DFT results

DFT (PBEsol) gives trigonal Ca2SbI (P3m1) a static permittivity of 9.8.
DFT (PBEsol) predicts that tetragonal calcium carbide (CaC2) (I4/mmm) ((001) in-plane biaxial strain of +4.5%) has a static permittivity of 13.9.
DFT (PBEsol) gives tetragonal Hf2ZrSnO8 (I-42m) a static permittivity of 84.5.
DFT (PBEsol) gives tetragonal Zn2AlPN4 (I-4) a static permittivity of 9.7.
DFT (PBEsol) predicts that cubic CsNa2P (Fm-3m) (remark: doubtful) has a static permittivity of 37.9.
r2SCAN+D3(BJ) predicts that monoclinic C10H10Br4N2Pt (C2/m) (remark: doubtful) has a static permittivity of 6.1.
DFT (PBEsol) predicts that RbKPb2As2 (P3m1) (remark: doubtful) has a static permittivity of 15.0.
DFT (r2SCAN) gives orthorhombic Ti2N2S (Cmc21) (-1% [001] uniaxial strain) a static permittivity of 14.1.
DFT (PBEsol) gives trigonal KAcFeH6 (P3m1) (remark: doubtful) a static permittivity of 15.3.
DFT (r2SCAN) predicts that MgZnSe2 (R3m) has a static permittivity of 8.1.
DFT (PBEsol) gives LuTa3O9 (Pnma) a static permittivity of 38.8.
DFT (PBEsol) predicts that tetragonal ordered Hf0.75Zr0.25O2 (P-4m2) ((110) in-plane biaxial strain of -1%) has a static permittivity of 45.6.